Calculated properties

| Formula | Symmetry | Method | Average electron effective mass [m_e] | observed |
|---|---|---|---|---|
| triclinic ordered FeI₂.₅Br₀.₅ | #1 | r²SCAN+U+rVV10 | 4.60 | - |
| monoclinic Rb₂Er₂ZrS₆ | #12 | r²SCAN+rVV10 | 0.77 | - |
| monoclinic Ag₂SiSe₃ | #14 | DFT-r2SCAN | 0.19 | - |
| monoclinic ordered Cs₁.₅Rb₀.₅AgAs | #6 | r²SCAN+rVV10 | 0.42 | - |
| rhombohedral CaPtO₃ | #148 | DFT-r2SCAN | 3.60 | - |
| orthorhombic KBaPS₄ | #62 | r²SCAN+rVV10 | 0.81 | - |
| monoclinic Rb₂Pb₂Te₂S | #12 | r²SCAN+rVV10 | 0.61 | - |
| Tl2Rh2SnO6 | C2/m | DFT-r2SCAN | 0.57 | - |
| monoclinic Ba₂PrWO₆ | #12 | r²SCAN+U | 0.83 | - |
| orthorhombic C₄H₈N₂O₅ | #62 | r²SCAN+rVV10 | 3.60 | - |
| Fr2PdC2 | P-3m1 | DFT-r2SCAN | 0.48 | - |
| C6H14Cl2Na2O9S2 | C2/c | r²SCAN+rVV10 | 1.70 | - |
| LiOsO2F2 | P21/c | DFT-r2SCAN | 3.50 | - |
| triclinic Co₂Mn₃Fe(PO₄)₆ | #1 | r²SCAN+U | 1.30 | - |
| orthorhombic PaIBr₂ | #44 | r²SCAN+rVV10 | 1.70 | - |
| monoclinic RbCdVBr₆ | #5 | r²SCAN+U+rVV10 | 24.00 | - |
| triclinic C₁₄H₁₇BF₂N₄ | #2 | r²SCAN+rVV10 | 6.30 | - |
| tetragonal CsRbMgF₄ | #107 | DFT-r2SCAN | 0.51 | - |
| HgZnSeS | R3m | r²SCAN+rVV10 | 0.08 | - |
| monoclinic K₃TiCl₆ | #14 | r²SCAN+U+rVV10 | 13.00 | - |
| monoclinic Cs₂Ce₂HfS₆ | #12 | r²SCAN+rVV10 | 1.10 | - |
| K(HF)(H2PO4) | P21/c | DFT-r2SCAN | 0.55 | - |
| monoclinic As₂Se₃ | #11 | r²SCAN+rVV10 | 0.21 | As2Se3 (phase not stated): electron mass = 0.36 m_e |
| triclinic (C₄H₁₀N₂)(C₆H₆O₂) | #2 | r²SCAN+rVV10 | 2.80 | - |
| triclinic C₂₀H₃₆N₂O₄ | #2 | r²SCAN+rVV10 | 8.10 | - |
| orthorhombic CuMg₃₀VO₃₂ | #47 | r²SCAN+U | 17.00 | - |
| monoclinic K₃La₂BiS₆ | #12 | r²SCAN+rVV10 | 0.92 | - |
| monoclinic BaAg₂MgF₆ | #14 | DFT-r2SCAN | 0.53 | - |
| hexagonal Co₃TeO₈ | #186 | r²SCAN+U | 12.00 | - |
| monoclinic BaSr(CN₂)I₂ | #8 | r²SCAN+rVV10 | 0.84 | - |
| trigonal Cs₃K₂HgF₉ | #164 | DFT-r2SCAN | 13.00 | - |
| monoclinic CaV₂(HPO₄)(PO₄)₂ | #14 | r²SCAN+U | 9.30 | - |